RbGe (210) (P-43n)
functional: r²SCAN+rVV10
surface energy: 0.34 J/m²

Li4CuAgSb2 (112) (P-4m2)
functional: r²SCAN+rVV10
surface energy: 0.69 J/m²

Nb12Ge3Sb (Fm-3), (312) surface
functional: r2SCAN
surface energy: 2.07 J/m²

BaSnIr2O6 (001) (C2/m)
functional: r2SCAN
remark: may be polar
surface energy: 1.18 J/m²

ordered Hf0.5Zr0.5Ru (211) (Fm-3m)
functional: r2SCAN
surface energy: 2.57 J/m²

Ta3C2 (0001) (P-3m1)
functional: r2SCAN
surface energy: 2.58 J/m²

La2MgO4 (Pbam), (100) surface
functional: r2SCAN
surface energy: 0.67 J/m²

KNa9In2O8 (201) (Pnma)
functional: r2SCAN
remark: may be polar
surface energy: 0.78 J/m²

HgAl2SnAs4 (103) (I-42m)
functional: r2SCAN
surface energy: 0.65 J/m²

SiB4Se4 (I-4), (110) surface
functional: r2SCAN
surface energy: 0.61 J/m²

Mo2P (P21/m), (010) surface
functional: r2SCAN
surface energy: 2.32 J/m²

TaReB (011) (Ima2)
functional: r2SCAN
surface energy: 3.12 J/m²